{"formula": "(010) CsI2Br surface", "sg": "Pnma, #62", "case": "13.1 Å thin film", "xc": "PBEsol+D3(BJ)", "remark": "doubtful: it includes the strain energy of another functional's geometry", "surface energy [J/m²]": 0.20}
{"formula": "K2SBr3Cl3", "sg": "Fmm2, #42", "xc": "PBEsol+D3(BJ)", "energy of mixing from K2SCl6 and K2SBr6 in the Fm-3m structure [meV/atom]": 6.999}